Si$_{3}$N$_{4}$ on the polar planes of Al$_{0.25}$Ga$_{0.75}$N, N atom (bonded to 3 Si at 1.76 to 1.82 Å; 3.3 Å from the defect's centre; 1.5 Å into the amorphous Si3N4 from the interface at the N face (000-1) of Al0.25Ga0.75N) at an N vacancy (charge +1; 1.4 Å into the amorphous Si3N4 from the interface at the N face (000-1) of Al0.25Ga0.75N) in a stack by HSE06 hybrid DFT (remark: one small model of the interface; atoms move off their sites) => ground-state IAO charge of N -1.07 e